Simulation summary

2H-AlN, Au(i) defect; DD-RSH-CAM (remark: a lower state may be missing; spin-orbit coupling matters here, and is left out; less sure for a partly filled d or f shell; this method missed its lab check); (1-/1+) CTL above the VBM: 4.95 eV; (1-/1+) CTL below the CBM: 1.45 eV